Crystal & Case & Theory & Remark & Net spin moment (charge state +1) [μB] & Length of the H atom's shortest bond, to C (charge state +1) [Å] & Intrinsic atomic orbital (IAO) charge of the H atom (charge state +1) [e] \\
\hline
interstitial H near the interface of nitrided SiO2 on 4H-SiC(11-20) & 3.8 Å into the 4H-SiC from interface 2, bonded to 1 C + 1 Si at charge +1, bonded to 3 Si at charge -1 & DFT-HSE06 & one site in one model & 0.00 & 1.108 & 0.25 \\